Computed values

When GeSi₂N₄ in No. 11 (+1.6% biaxial strain in the (001) plane, other dimensions held) is calculated with PBE, the mean distance to the closest neighbouring atom is 1.771 Å, the min. N–1NN distance is 1.750 Å and the largest N–ligand distance in the first coordination shell is 1.885 Å.
When Cd4SSeTe2 in P2/m is calculated with PET-MAD-S 1.6 (machine-learned potential) (remark: without LO-TO splitting), the highest-frequency Γ mode without LO–TO splitting is 181 cm^-1.
When AlB₂N₃ in No. 8 is calculated with vdW-DF-cx, the formation energy from the elements is -1.15 eV atom⁻¹.
We ran PBE on PdNi in No. 166 (+1.5% biaxial strain in the (0001) plane) and found that its net magnetic moment μ is 0.53 μB per atom.